First-principles data

- hydrogen-passivated Si(100)-2×1 surface with one hydrogen atom on each dimer atom, etch step F2(g) → F (on a further Si) + F (on the site's own Si), with the surface's Si-Si (the named bond) parted (the first reaction of F2 near the Si-Si back bond of (*O)(*Si)(*SiH)SiH; O inserted in one of its back bonds), 1.18 nm² cell: r2SCAN+rVV10 (remark: its k-points omit Γ, so the gap may be too wide) vacuum-referenced highest occupied eigenvalue of the slab prior to the step -5.34 eV, vacuum-aligned LUMO level of the starting slab -3.49 eV
- (101)-oriented SiO2 in the alpha-cristobalite phase with 4.9 surface F atoms per nm², etch step (*O)2SiF2 + CF4(g) → (*O)SiF3 + *OCF3 (CF4 breaking the Si-O back bond; once the site has reacted with 1 HF), 1.63 nm² cell: r2SCAN+rVV10 vacuum-referenced highest occupied eigenvalue of the slab prior to the step -9.26 eV, vacuum-aligned LUMO level of the starting slab -2.27 eV, μ_⊥(TS) − μ_⊥(initial surface) per cell, positive toward the vacuum 0.53 e Å